Computed values

GaP/Al0.4375Ga0.5625As0.125P0.875, strained to Al0.5Ga0.5P (001) / HSE06+SOC / electron barrier from GaP into Al0.4375Ga0.5625As0.125P0.875: -0.219 eV / hole barrier from GaP into Al0.4375Ga0.5625As0.125P0.875: 0.158 eV / calculated energy gap of GaP: 2.18 eV / calculated energy gap of Al0.4375Ga0.5625As0.125P0.875: 2.12 eV
La0.5Y0.5InO3/SrSnO3, strained to Sr0.5Pb0.5SnO3 (001) / a dielectric-dependent hybrid+SOC (remark: this method failed a lab check: barrier for electrons) / electron barrier from La0.5Y0.5InO3 into SrSnO3: -1.32 eV
β-Ga2O3/β-Al0.5In0.5GaO3, strained to β-Al0.25Ga1.75O3 (010) / a dielectric-dependent hybrid+SOC / electron barrier from β-Ga2O3 into β-Al0.5In0.5GaO3: -0.145 eV / calculated energy gap of β-Ga2O3: 5.11 eV / calculated energy gap of β-Al0.5In0.5GaO3: 4.69 eV
In0.25Al0.625Ga0.125Sb/InAsSb (Sb content 43.75%), strained to InAs0.5625Sb0.4375 (110) / HSE06+SOC (remark: a layer has next to no gap) / electron barrier from In0.25Al0.625Ga0.125Sb into InAs0.5625Sb0.4375: -1.18 eV / hole barrier from In0.25Al0.625Ga0.125Sb into InAs0.5625Sb0.4375: 0.0261 eV / calculated energy gap of In0.25Al0.625Ga0.125Sb: 1.18 eV / calculated energy gap of InAs0.5625Sb0.4375: 0.0204 eV
In0.75Al0.0625Ga0.1875P/AlAs, strained to GaAs (001) / HSE06+SOC / electron barrier from In0.75Al0.0625Ga0.1875P into AlAs: 0.125 eV / hole barrier from In0.75Al0.0625Ga0.1875P into AlAs: 0.140 eV / calculated energy gap of In0.75Al0.0625Ga0.1875P: 1.71 eV / calculated energy gap of AlAs: 1.97 eV
GaAsSb (Sb content 68.75%)/CdSSe (Se content 18.75%), strained to InP0.75Sb0.25 (110) / HSE06+SOC (remark: this method failed a lab check: barrier for electrons) / electron barrier from GaAs0.3125Sb0.6875 into CdS0.8125Se0.1875: -0.369 eV
β-Al0.25In0.5Ga1.25O3/β-Al1.25In0.25Ga0.5O3, strained to β-Ga2O3 (010) / a dielectric-dependent hybrid+SOC / electron barrier from β-Al0.25In0.5Ga1.25O3 into β-Al1.25In0.25Ga0.5O3: 1.09 eV / calculated energy gap of β-Al0.25In0.5Ga1.25O3: 4.58 eV / calculated energy gap of β-Al1.25In0.25Ga0.5O3: 5.92 eV
SrZr0.5Sn0.5O3/LaSc0.25Y0.75O3, strained to BaSnO3 (001) / a dielectric-dependent hybrid+SOC (remark: this method failed a lab check: barrier for electrons) / electron barrier from SrZr0.5Sn0.5O3 into LaSc0.25Y0.75O3: 0.747 eV
In0.3125Al0.3125Ga0.375P/In0.75Al0.125Ga0.125P, strained to GaAs (001) / HSE06+SOC / electron barrier from In0.3125Al0.3125Ga0.375P into In0.75Al0.125Ga0.125P: -0.123 eV / hole barrier from In0.3125Al0.3125Ga0.375P into In0.75Al0.125Ga0.125P: -0.126 eV / calculated energy gap of In0.3125Al0.3125Ga0.375P: 2.04 eV / calculated energy gap of In0.75Al0.125Ga0.125P: 1.80 eV
InAs0.3125P0.6875/In0.4375Al0.1875Ga0.375As on InP(001) / HSE06+SOC / electron barrier from InAs0.3125P0.6875 into In0.4375Al0.1875Ga0.375As: 0.0531 eV / hole barrier from InAs0.3125P0.6875 into In0.4375Al0.1875Ga0.375As: -0.155 eV / calculated energy gap of InAs0.3125P0.6875: 1.02 eV / calculated energy gap of In0.4375Al0.1875Ga0.375As: 0.918 eV
Zn0.125Cd0.875Se/Cd0.375Mg0.625Se on GaSb(110) / HSE06+SOC / electron barrier from Zn0.125Cd0.875Se into Cd0.375Mg0.625Se: 0.614 eV / hole barrier from Zn0.125Cd0.875Se into Cd0.375Mg0.625Se: 0.410 eV / calculated energy gap of Zn0.125Cd0.875Se: 1.40 eV / calculated energy gap of Cd0.375Mg0.625Se: 2.42 eV
In0.75Ga0.25As0.5P0.5/In0.75Ga0.25As on InP(001) / HSE06+SOC / electron barrier from In0.75Ga0.25As0.5P0.5 into In0.75Ga0.25As: -0.241 eV / hole barrier from In0.75Ga0.25As0.5P0.5 into In0.75Ga0.25As: -0.271 eV / calculated energy gap of In0.75Ga0.25As0.5P0.5: 0.960 eV / calculated energy gap of In0.75Ga0.25As: 0.448 eV